Calculated properties

When an O atom (bonded to 4 In; 3.76 Å from the defect) at an O vacancy (charge +2; the missing O was bonded to 1 In and 2 Zn; nearest metals Zn at 2.0 Å, Zn at 2.1 Å, In at 2.3 Å, Zn at 3.2 Å and In at 3.6 Å) in amorphous In-Zn oxide (In:Zn = 5:1) is calculated with LAK on r2SCAN geometries (remark: such values missed their lab check; a learned potential made the glass), the C_Q(¹⁷O) is -1.82 MHz.

We ran HSE06 on r2SCAN geometries on an O atom (bonded to 3 Ga at 1.88 to 1.92 Å) in a-In-Ga-O (cation ratio In:Ga = 1:5) (quenched structure 4, no defects) (remark: such values missed their lab check; a learned potential made the glass) and found that its C_Q(¹⁷O) is 5.65 MHz.

When an O atom (bonded to 2 Ga and 1 Zn at 1.85 to 1.92 Å) in a-Ga-Zn-O (cation ratio Ga:Zn = 2:1) (quenched structure 8, no defects) is calculated with r²SCAN (remark: such values missed their lab check; a learned potential made the glass), the C_Q(¹⁷O) is 4.99 MHz and the ηQ is 0.72.